Computed values

We ran r²SCAN+rVV10 on chalcopyrite SnBeP₂ and found that its crystallographic density Dx is 4.00 g/cc, its formation energy ΔEcp relative to the most competing phases is 0 meV/atom and its cohesion energy is 3.91 eV atom⁻¹.

We ran r2SCAN on PdNdP (P6₃/mmc) and found that its crystallographic density Dx is 7.72 g/cc, its formation energy ΔEcp relative to the most competing phases is -58 meV/atom and its D(EF) is 0.29 per eV per atom.

When GaBe₂CuS₄ (I-42m) is calculated with r²SCAN+rVV10, the crystallographic density Dx is 3.56 g/cc, the formation energy ΔEcp relative to the most competing phases is 25 meV/atom and the cohesion energy is 4.35 eV atom⁻¹.

Experiment gives Mn2GeO4 (Pnma) a density of 4.79 g/cm³ (α, olivine type, X-ray density). When Mn2GeO4 (Pnma) is calculated with r²SCAN+U, the crystallographic density Dx is 4.78 g/cc and the formation energy ΔEcp relative to the most competing phases is -23 meV/atom.